Computed values

With r2SCAN, we obtain for Ag2 Cd1 S3 Se1 Si1 [Cm, monoclinic] an electronic dielectric permittivity ε_el (r2SCAN meta-GGA) of 6.20.